Simulation summary

Within r2SCAN+rVV10, BaSiS3 (space group C2/c, no. 15) is found to have a formation energy of -1.52 eV per atom.

Within r2SCAN meta-GGA, Ba7Ag4Au intermetallic (space group Cm, no. 8) is found to have a formation energy of -0.26 eV per atom.

Within r2SCAN meta-GGA, the potassium lithium plutonium oxide K4LiPu3O8 (space group R-3m, no. 166) is found to have a formation energy of -2.61 eV per atom.

TiNi4Ga intermetallic (space group C2/m, no. 12) was studied in r2SCAN meta-GGA, where its formation energy equals -0.36 eV per atom.

Within r2SCAN+rVV10, C2H6Te2 (space group C2/c, no. 15) is found to have a formation energy of -0.06 eV per atom.

Cs2Na3Br5 (space group C2/m) was studied in r2SCAN+rVV10, where its formation energy equals -1.87 eV per atom.

IrGa2 (space group Cmcm) was studied in r2SCAN meta-GGA, where its formation energy equals -0.50 eV per atom.

the rubidium thallium fluoride RbTl2F8 (space group C2/m, no. 12) was studied in r2SCAN meta-GGA, where its formation energy equals -2.05 eV per atom.

ordered Hf0.5Zr0.5P (space group P6_3mc, no. 186) was studied in r2SCAN meta-GGA, where its formation energy equals -1.50 eV per atom.

Within r2SCAN meta-GGA, BaLa3Ru intermetallic (space group Pmmm, no. 47) is found to have a formation energy of -0.16 eV per atom.

Within r2SCAN+rVV10, C12H14Cl2N6O4 (space group P-1) is found to have a formation energy of -0.19 eV per atom.

Within r2SCAN meta-GGA, YCu2GaSi (space group I4mm) is found to have a formation energy of -0.57 eV per atom.

Within r2SCAN meta-GGA, Ba2Pd6GeAs (space group R-3m) is found to have a formation energy of -0.70 eV per atom.

the terbium yttrium nitride Tb3YN4 (space group Cmmm, no. 65) was studied in r2SCAN meta-GGA, where its formation energy equals -1.94 eV per atom.

PtZn2Ga intermetallic (space group P6_3/mmc, no. 194) was studied in r2SCAN meta-GGA, where its formation energy equals -0.47 eV per atom.

the rubidium thallium vanadium oxide Rb3TlV2O8 (space group P-3m1, no. 164) was studied in r2SCAN meta-GGA, where its formation energy equals -2.19 eV per atom.